DFT results

At the PBE level, Sc₆Ga₂BAl₃N₁₂ (P31m, #157) (remark: doubtful: it includes the strain energy of another functional's geometry) shows an energy of mixing from Sc2GaAlN4 and Sc2BAlN4 in the P3m1 structure of -19.44 meV/atom.